First-principles data

Task: estimate the r²SCAN+rVV10//rev-vdW-DF2 result for the elementary step OH* + * → H* + O* on Mo(110) with 8.0 O/nm² pre-adsorbed (cell cross-section 1.12 nm^2) (remark: the same calculation in rev-vdW-DF2 missed its lab check on clean surfaces' barriers; the layer rearranges into a higher form than its reference, and a lower one may exist).
Answer: forward activation barrier from the adsorbed reactant 1.22 eV, reverse activation barrier from the separately adsorbed products 1.88 eV and transition-state energy relative to that on the clean surface, both referenced to the gas phase 0.76 eV

Q: What does rev-vdW-DF2 give for the reaction Ta(N(CH3)2)4N* → Ta(N(CH3)2)4* + N* on N-terminated ε-TaN(10-11) (remark: this method missed its lab check; the saddle has no imaginary mode on a rigid slab; the barrier may be too low, as DFT didn't follow the whole path)?
A: The forward activation barrier from the adsorbed reactant is 1.42 eV.

Task: estimate the rev-vdW-DF2 result for SiHCl2* → SiCl2* + H* on the Si-terminated Mo5Si3(110) surface (remark: this method missed its lab check).
Answer: forward activation barrier from the adsorbed reactant 0.73 eV

Task: estimate the r²SCAN+rVV10//rev-vdW-DF2 result for the breakup of surface-bound CHC into adsorbed CH and a C adatom on the ruthenium/silicon-terminated (110) face of RuSi with the CsCl crystal structure (remark: the same calculation in rev-vdW-DF2 missed its lab check; a much lower path may exist).
Answer: forward activation barrier from the adsorbed reactant 1.53 eV